Task: estimate the r²SCAN molecular dynamics result for a recoiling Hf atom in HfO2 (monoclinic baddeleyite structure, axes a < b < c, β = 99°, bonded to 7 O, 192-atom cell at 0 K, kicked about 3° off [010], 38° from pointing at a bonded neighbour, on a line that passes 1.3 Å from the O atom 1.6 Å ahead, one trajectory after a recoil of 42.8 eV).
Answer: PKA kinetic energy at t = 9.58 fs 37.18 eV, PKA kinetic energy at t = 12.96 fs 33.69 eV, PKA kinetic energy at t = 18.29 fs 29.56 eV, PKA kinetic energy at t = 28.03 fs 26.01 eV, PKA kinetic energy at t = 40.68 fs 22.38 eV and PKA kinetic energy at t = 62.06 fs 7.44 eV